Within r2SCAN, Ba2Bi2O7 in No. 74 (remark: without LO-TO splitting) is found to have a top zone-centre optical mode of 635 cm⁻¹. Within HSE06, AlAs3GaIn2P in No. 25 (remark: without LO-TO splitting) is found to have a top zone-centre optical mode of 351 cm⁻¹. Within non-SCC DFTB (tight binding), Si5C3 in R3m (remark: doubtful: it relaxed to a cell whose proportions differ from the given one's by over 8%; without LO-TO splitting) is found to have a top zone-centre optical mode of 1033 cm⁻¹. CdHg2ZnTe4 in P-4m2 (-1% biaxial strain in the (110) plane) was studied in GAM (remark: without LO-TO splitting), where its top zone-centre optical mode equals 149 cm⁻¹.